Calculated properties

compound  space group  method  result
Rh₄TiHf₃P₄  P4̄3m, no. 215  EV93  electron band mass 0.55 mₑ
Mo₄W₃Ta  Pmm2, no. 25  DFT-r2SCAN  cell parameter a 5.032 Å; cell parameter along the b axis 5.078 Å; unit cell dimension c 5.088 Å; volumetric mass density 14.26 g/cc; average nearest-neighbor distance 2.601 Å